Simulation summary

| Formula | Case | Theory | Remark | Bader charge on Hf in the core-hole state, including the charge of the hole [e] |
|---|---|---|---|---|
| aminated monoclinic HfO2(001), with 3.8 bridging NH2 and 3.8 bridging OH per nm² | surface Hf atom (bonded to 5 O, and to O of the adsorbate; 1.4 Å below the adsorbate-free surface's top heavy atom) beside reacted CoCp(CO)2 (turned into C7H7CoNO2 (with NH2 from the slab, on Hf)), coverage 0.95 per nm² | r²SCAN on r²SCAN+rVV10 geometries | the surface is metastable, as it has a lower form; other products may be lower; less sure, as electrons probably drifted into a level that the hole pulls down | 2.72 |